Simulation summary

- Tl2MoCl6 (Fm-3m): LDA magnetic moment 0.22 μB per atom
- 1T-VSe2: PBEsol magnetic moment 0.24 μB per atom
- Co1 Mn1 Si2 Tb1 (I-4m2, no. 119): PBEsol+SOC magnetic moment 1.45 μB per atom
- CsCl-type RhMn: LDA magnetic moment 2.01 μB per atom
- Au1 Fe1 I4 (I-4, no. 82), with the lattice vectors of AgFeI4: HSE06 magnetic moment 0.83 μB per atom
- SrCr2C2 (I4/mmm), +0.5% biaxial strain in the (001) plane: r²SCAN+rVV10 magnetic moment 0.79 μB per atom
- Hf2FeZn3 (R-3m): r2SCAN magnetic moment 0.00 μB per atom
- Mn2PtNi9 (P-3m1): r2SCAN magnetic moment 1.20 μB per atom
- CoNi3Fe2 (P2/m): HSE06 (remark: doubtful: the cell isn't fully relaxed) magnetic moment 1.77 μB per atom
- TiFe2Co2Au (Imm2): r²SCAN+rVV10 (remark: doubtful) magnetic moment 1.20 μB per atom
- Fe2 Pt3 (I4/mmm, no. 139), with the lattice vectors of Fe2Ni3: BLYP magnetic moment 1.08 μB per atom
- Co2 Ga3 Mn1 (P4/mmm, no. 123): r2SCAN magnetic moment 0.43 μB per atom
- Co1 Hf1 In1 Ni1 (I-4m2, no. 119): HSE06 magnetic moment 0.50 μB per atom
- Co1 La2 Ni1 O6 (R-3, no. 148), strained +3.6% in shear between [11-20] and [1-100]: mBEEF magnetic moment 0.30 μB per atom
- ordered CoAl0.75Ga0.25Ge (I4mm, no. 107): r2SCAN magnetic moment 0.19 μB per atom
- F4 Rb2 V1 (I4/mmm, no. 139), -0.5% isotropic strain within the (001) plane: PBEsol magnetic moment 0.00 μB per atom
- Ti3CoRh2 (P4/mmm): r2SCAN (remark: doubtful: the run may have ended in a false, metastable or unconverged electronic or spin state) magnetic moment 0.17 μB per atom
- Co3 Ge1 (Pm-3m, no. 221): WC magnetic moment 0.76 μB per atom
- FeCo4Zn3 (P4/mmm): PBEsol magnetic moment 0.76 μB per atom
- S6 Ti1 V1 Zr1 (P3m1, no. 156): PBEsol magnetic moment 0.11 μB per atom
- LaMn2AlGaB (P4mm): MS-PBEl magnetic moment 0.51 μB per atom
- Fe1 O3 Sr2 (Immm, no. 71): HISS magnetic moment 0.67 μB per atom
- Au2 Ti1 (I4/mmm, no. 139), -1.2% isotropic strain within the (100) plane: r²SCAN+D3(BJ) magnetic moment 0.17 μB per atom
- Co3CdN (Pm-3m): M06-SX magnetic moment 0.79 μB per atom
- Al1 Pt2 V1 (Fm-3m, no. 225): SCAN+rVV10 magnetic moment 0.59 μB per atom
- Ag2 Co1 Ni3 (P2/m, no. 10): r2SCAN magnetic moment 0.63 μB per atom
- D019 WCo3 (P63/mmc, no. 194), +1.5% isotropic strain within the (10-10) plane: HSE06 magnetic moment 0.79 μB per atom
- Cd2 Cl1 I5 Mn1 (Cm, no. 8), -1.5% uniaxial deformation along [100]: r²SCAN+rVV10 magnetic moment 0.56 μB per atom
- Ni4N (Pm-3m): SCAN (remark: doubtful: the cells may be in different spin or electronic states, so their differences needn't come from the stated change) magnetic moment 0.37 μB per atom
- ordered EuCuSi0.5Ge0.5 (P-6m2, no. 187), with the lattice vectors of Ca2Cu2SiGe: PBEsol+SOC magnetic moment 2.17 μB per atom
- Co1 Cu8 (I4/mmm, no. 139): PBEsol magnetic moment 0.11 μB per atom
- Al2 Co2 Ga1 Ir1 (I4/mmm, no. 139): HSE06 magnetic moment 0.24 μB per atom